DFT results

Compound; System; Functional; Remark; O-H stretching mode frequency (harmonic) [cm^-1]; Interatomic distance of the O–H bond [Å]; Bader charge of the hydrogen atom [e]
amorphous indium zinc oxide (In:Zn = 5:1 in atomic ratio) with interstitial hydrogen; charge +1, as a hydroxyl whose O is bonded to Zn at 2.17 Å, In at 2.19 Å, In at 2.34 Å, with the next O 2.55 Å from H; DFT (r2SCAN); "a learned potential made the glass; this method's wavenumbers just missed their lab check"; 3714; 0.969; 0.56
amorphous indium tin oxide (In:Sn = 9:1 in atomic ratio) with interstitial hydrogen; charge -1, as a hydroxyl whose O is bonded to Sn at 2.16 Å, In at 2.25 Å, with the next O 2.28 Å from H; DFT (r2SCAN); "a learned potential made the glass; this method's wavenumbers just missed their lab check"; 3663; 0.970; 0.57
H_i defect in amorphous In-Ga-Zn oxide, cation ratio In:Ga:Zn = 1:3:2; charge +1, as a hydroxyl whose O is bonded to Ga at 1.88 Å, Zn at 1.96 Å, with the next O 1.68 Å from H; DFT (r2SCAN); "a learned potential made the glass; this method's wavenumbers just missed their lab check"; 3003; 1.002; 0.62
interstitial hydrogen in amorphous InGaZnO4 quenched at 3 K/ps; charge +1, as a hydroxyl whose O is bonded to Ga at 1.84 Å, In at 2.12 Å, with the next O 1.67 Å from H; DFT (r2SCAN); "a learned potential made the glass; this method's wavenumbers just missed their lab check"; 2966; 1.004; 0.64
H_i defect in amorphous In-Ga-Zn oxide, cation ratio In:Ga:Zn = 10:1:1; charge +1, as a hydroxyl whose O is bonded to In at 2.18 Å, In at 2.22 Å, In at 2.32 Å, with the next O 1.79 Å from H; DFT (r2SCAN); "a learned potential made the glass; this method's wavenumbers just missed their lab check"; 3174; 0.994; 0.62
H_i defect in amorphous In-Ga-Zn oxide, cation ratio In:Ga:Zn = 4:1:1; charge -1, as a hydroxyl whose O is bonded to In at 2.16 Å, In at 2.32 Å, In at 2.48 Å, with the next O 1.89 Å from H; DFT (r2SCAN); "a learned potential made the glass; this method's wavenumbers just missed their lab check"; 3366; 0.983; 0.58
amorphous gallium zinc oxide (Ga:Zn = 5:1 in atomic ratio) with interstitial hydrogen; charge -1, as a hydroxyl whose O is bonded to Ga at 1.90 Å, Ga at 2.01 Å, with the next O 1.61 Å from H; DFT (r2SCAN); "a learned potential made the glass; this method's wavenumbers just missed their lab check"; 2989; 1.001; 0.63
amorphous indium zinc oxide (In:Zn = 1:2 in atomic ratio) with interstitial hydrogen; charge +1, as a hydroxyl whose O is bonded to Zn at 2.04 Å, In at 2.17 Å, In at 2.24 Å, with the next O 1.86 Å from H; DFT (r2SCAN); "a learned potential made the glass; this method's wavenumbers just missed their lab check"; 3413; 0.979; 0.59
interstitial H in amorphous In-Ga-Zn oxide (In:Ga:Zn = 1:1:2); charge -1, as a hydroxyl whose O is bonded to Zn at 1.97 Å, Ga at 2.17 Å, In at 2.22 Å, with the next O 1.63 Å from H; DFT (r2SCAN); "a learned potential made the glass; this method's wavenumbers just missed their lab check"; 2984; 1.000; 0.62
amorphous indium zinc oxide (In:Zn = 1:3 in atomic ratio) with interstitial hydrogen; charge +1, as a hydroxyl whose O is bonded to Zn at 2.07 Å, In at 2.22 Å, In at 2.35 Å, with the next O 2.13 Å from H; DFT (r2SCAN); "a learned potential made the glass; this method's wavenumbers just missed their lab check"; 3597; 0.974; 0.57
interstitial H in amorphous In-Ga-Zn oxide (In:Ga:Zn = 2:1:1); charge -1, as a hydroxyl whose O is bonded to Zn at 1.96 Å, In at 2.22 Å, with the next O 2.11 Å from H; DFT (r2SCAN); "a learned potential made the glass; this method's wavenumbers just missed their lab check"; 3682; 0.968; 0.57
interstitial H in amorphous In-Ga-Zn oxide (In:Ga:Zn = 2:1:3); charge +1, as a hydroxyl whose O is bonded to Zn at 2.00 Å, Zn at 2.04 Å, In at 2.46 Å, with the next O 1.77 Å from H; DFT (r2SCAN); "a learned potential made the glass; this method's wavenumbers just missed their lab check"; 3132; 0.995; 0.61
interstitial hydrogen in amorphous Ga2O3; charge -1, as a hydroxyl whose O is bonded to Ga at 1.89 Å, Ga at 1.99 Å, with the next O 1.69 Å from H; DFT (r2SCAN); "a learned potential made the glass; this method's wavenumbers just missed their lab check"; 3265; 0.987; 0.62
amorphous indium gallium oxide (In:Ga = 1:1 in atomic ratio) with interstitial hydrogen; charge +1, as a hydroxyl whose O is bonded to Ga at 2.03 Å, Ga at 2.10 Å, In at 2.31 Å, with the next O 2.14 Å from H; DFT (r2SCAN); "a learned potential made the glass; this method's wavenumbers just missed their lab check"; 3605; 0.971; 0.58
amorphous indium zinc oxide (In:Zn = 2:1 in atomic ratio) with interstitial hydrogen; charge -1, as a hydroxyl whose O is bonded to Zn at 1.90 Å, Zn at 2.18 Å, Zn at 2.30 Å, with the next O 2.11 Å from H; DFT (r2SCAN); "a learned potential made the glass; this method's wavenumbers just missed their lab check"; 3600; 0.972; 0.57
interstitial H in amorphous In-Ga oxide (In:Ga = 1:5); charge -1, as a hydroxyl whose O is bonded to Ga at 1.85 Å, Ga at 1.97 Å, with the next O 1.52 Å from H; DFT (r2SCAN); "a learned potential made the glass; this method's wavenumbers just missed their lab check"; 2665; 1.019; 0.65